First-principles data

aqueous species Ni(NH$_{3}$)$_{4}$(H$_{2}$O)$_{2}$²⁺, octahedral, triplet
functional: ωB97M-V/SMD//B3LYP-D4 with no outer waters
lowest Wiberg bond order from Ni to ammonia: 0.21
highest Wiberg bond order from Ni to ammonia: 0.22
Wiberg bond order between Ni and coordinated water: 0.12